DFT results

At the r²SCAN+U level, MnSO4 (Cmcm) shows a shear modulus of 37 GPa and a Young's modulus of 94 GPa.
According to Boltzmann equation in PET-MAD, on a structure that the potential relaxed and DFT didn't, ordered MgSe0.2S0.8 (R3m) (temperature: 300, grain: 20) has a share of the lattice thermal conductivity that is tunnelling between modes at 300 K by the Boltzmann equation in a learned potential of 0.96 %, a share of the heat-carrying phonons' scattering that is by four-phonon collisions at 300 K by the Boltzmann equation in a learned potential of 9.9 %, a free path beyond which half of the heat is carried at 300 K by the Boltzmann equation in a learned potential of 54.5 nm, a lattice thermal conductivity along a at 300 K by the Boltzmann equation in a learned potential of 24.61 W/(m K), a lattice thermal conductivity along b at 300 K by the Boltzmann equation in a learned potential of 24.61 W/(m K) and a lattice thermal conductivity along c at 300 K by the Boltzmann equation in a learned potential of 10.75 W/(m K).
At the HSE06 level, LaY3O6 (Ia-3) shows a computed least direct gap of 5.56 eV, a density of 5.32 g/cm³ and an energy above competing phases of 26 meV/atom.
At the r²SCANh level, GaGeAs (P4_12_12) shows a computed band gap of 1.5 eV.
At the r²SCAN level, Mg2TaN3 (Cmc2_1) shows an electronic permittivity by r2SCAN of 4.89.
According to a switching path (energies and Berry phases in r²SCAN+U), R-phase BiFeO3 has an ideal switching field of 11.6 MV/cm.
According to r²SCAN+U, Cu4Si3O8 (R-3m) has a volume of 10 Å³/atom.
According to r²SCAN, of the electrons alone, at long wavelengths, HBO2 (P1) has a birefringence of 0.077 and a refractive index of 1.648. Experimentally, HBO2 (phase not stated) has a refractive index of 1.62 (at 589 nm).